DFT results

crystal & symmetry & method & result \\
\hline
GeVO4 & #65 & HSE & calculated direct band gap 3.00 eV \\
La2AuC2 & #15 & r²SCAN & CIE 1976 lightness 72; CIELAB a* (+ red, − green) 0.00; b* 33; C* 33 \\